Computed values

EAM (force field) gives the Ti-Mo-Pt-Ag compound TiMoPt4Ag2 (P-4m2, No. 115) a Voigt–Reuss–Hill shear modulus of 43.85 GPa, an E_VRH of 122.0 GPa, an elastic constant C11 of 217.9 GPa, an elastic constant C12 of 167.1 GPa, an elastic constant C13 of 170.3 GPa and an elastic constant C33 of 222.8 GPa.

MACE-MPA-0 (machine-learned potential) predicts that the Mg-Zr-Ir-Co compound MgZrIrCo (P-43m, No. 215) has a Voigt–Reuss–Hill shear modulus of 55.55 GPa, an E_VRH of 145.4 GPa, a highest Γ-point phonon frequency of the simulation cell of 296.4 cm-1, a relative energy vs. F-43m ordering of 18.45 meV per atom, a νH of 0.309 and a polycrystalline longitudinal sound velocity of 4.623 km/s.

rigid-ion Morse (force field) predicts that Al4ZrTiO10 (Amm2) has a Voigt–Reuss–Hill shear modulus of 80.25 GPa, an E_VRH of 212.5 GPa, a νH of 0.324, a polycrystalline longitudinal sound velocity of 8.830 km/s, a transverse sound velocity vt of the polycrystalline aggregate of 4.506 km/s and a θD from elastic constants of 682.4 K.

EAM (force field) predicts that Co3PdNi2 (Amm2) has a Voigt–Reuss–Hill shear modulus of 57.15 GPa, an E_VRH of 153.9 GPa, a νH of 0.347, a polycrystalline longitudinal sound velocity of 5.093 km/s, a transverse sound velocity vt of the polycrystalline aggregate of 2.467 km/s and a θD from elastic constants of 362.5 K.